Formula, Space group, System, Theory, Result
Hf2Co3BeSi4, P-4m2, -, DFT (r2SCAN), formation energy -0.62 eV/atom
CsKFe2S4, C2, -, DFT (r2SCAN), volume 27.8 Å³/atom
KSrOsTcO6, F-43m, -, DFT (r2SCAN), volume 12.1 Å³/atom
BaCoO2, Imma, -, DFT (r2SCAN), density 5.83 g/cm³; cohesive energy 4.98 eV/atom; states at Fermi level 0.255 per eV per atom
orthorhombic zinc germanium dinitride, Pna21, -, r2SCANh, net magnetic moment 0.00 μB/atom
Mn2Ir, Pnma, -, DFT (r2SCAN), largest atomic moment 3.68 μB; magnetisation 0.00 T; size of the spin polarisation at Fermi level 0.0 %; lead of parallel spins over the best other order -348 meV per magnetic atom
RuIr2S4, C2/m, -, DFT (r2SCAN), shear modulus 45.6 GPa; Young's modulus 124 GPa
Hf3Ta2Ge3C, P63/mcm, compare: elements, DFT (LDA), volume in LDA 15.40 Å³ per atom; formation energy in LDA -0.822 eV per atom